Calculated properties

Crystal & Space group & Case & Theory & Remark & Energy relative to the P21/c structure [meV/atom] \\
\hline
WO3 & P4/nmm & - & PET-OMat-S (machine-learned potential) & doubtful & -0.50 \\
groutite (HMnO$_{2}$) & - & optimized starting from Pmc2_1 & MACE-MPA-0 (machine-learned potential) & not the ground state & -1.54 \\
ferroelectric orthorhombic HfO$_{2}$ & - & - & MACE-MPA-0+D3(BJ) (machine-learned potential) & - & 14.34 \\
orthorhombic RbH$_{2}$PO$_{4}$ & Fdd2 & - & DFT (r2SCAN) & - & -9.06 \\
AgF$_{2}$ & P4$_{2}$/mnm & - & r²SCAN+rVV10 & doubtful: it includes the strain energy of another functional's geometry & 15.18 \\
rutile TiO$_{2}$ & P4$_{2}$/mnm & - & DFT-PBE & doubtful: it includes the strain energy of another functional's geometry & -33.81 \\
NbNO & I4$_{1}$md & - & SevenNet-l3i5+D3(BJ) (machine-learned potential) & - & 127.2 \\
NaSb & P6$_{3}$/mmc & wurtzite starting geometry & SevenNet-l3i5 (machine-learned potential) & - & 641.0 \\
cubic Sr$_{2}$CaWO$_{6}$ & - & - & PW91 & doubtful: it includes the strain energy of another functional's geometry & 72.28 \\
FeTaO$_{4}$ & Cmmm & - & DFT (LDA) & not the ground state; doubtful: it includes the strain energy of another functional's geometry & -8.11 \\
TcO$_{2}$ & I4$_{1}$/amd & - & DFT (r2SCAN) & doubtful: it includes the strain energy of another functional's geometry & 326.6 \\
rutile-type ZrO$_{2}$ & - & - & DFT (LDA) & doubtful: it includes the strain energy of another functional's geometry & 101.0 \\